DFT results

* NaUBr4 (C2/m): r2SCAN+rVV10 electrons per atom (filled shells, U 6d) 1.7, electrons per atom (filled shells, U 5f) 3.3, band centre from the valence band top (filled shells, U 5f) -0.22 eV, electrons per atom (filled shells, Br 4p) 5.4, band centre from the valence band top (filled shells, Br 4p) -4.00 eV
* cubic KYb3F10: r²SCAN electrons per atom (filled shells, K 3p) 6.0, band centre from the valence band top (filled shells, K 3p) -10.57 eV, electrons per atom (filled shells, Yb 5d) 0.9, band centre from the valence band top (filled shells, Yb 5d) -3.75 eV, electrons per atom (filled shells, Yb 4f) 13, band centre from the valence band top (filled shells, Yb 4f) -1.06 eV
* HoCo2Si2 (I4/mmm): r²SCAN electrons per atom (filled shells, Ho 5d) 2.3, band centre from the Fermi level (filled shells, Ho 5d) -3.18 eV, electrons per atom (filled shells, Co 3d) 8.0, band centre from the Fermi level (filled shells, Co 3d) -2.19 eV, electrons per atom (filled shells, Si 3p) 3.0, band centre from the Fermi level (filled shells, Si 3p) -3.83 eV
* Cs2IrAgH6 (P-3m1): r²SCAN electrons per atom (filled shells, H 1s) 1.3, band centre from the valence band top (filled shells, H 1s) -2.76 eV
* Pt2HfGe (Cmcm): r²SCAN electrons per atom (filled shells, Ge 4p) 3.1, band centre from the Fermi level (filled shells, Ge 4p) -4.88 eV
* C7H13FeNO9 (P-1): r2SCAN+U+rVV10 electrons per atom (filled shells, C 2p) 2.2, band centre from the valence band top (filled shells, C 2p) -6.27 eV, electrons per atom (filled shells, O 2p) 4.9, band centre from the valence band top (filled shells, O 2p) -5.16 eV
* YInTe2 (P2/m): r2SCAN+rVV10 electrons per atom (filled shells, Te 5p) 4.6, band centre from the valence band top (filled shells, Te 5p) -2.52 eV
* CsSeO3F (P2_1/c): r²SCAN electrons per atom (filled shells, Cs 5p) 6.0, band centre from the valence band top (filled shells, Cs 5p) -5.00 eV, electrons per atom (filled shells, Se 4p) 1.5, band centre from the valence band top (filled shells, Se 4p) -4.84 eV, electrons per atom (filled shells, O 2p) 4.9, band centre from the valence band top (filled shells, O 2p) -1.60 eV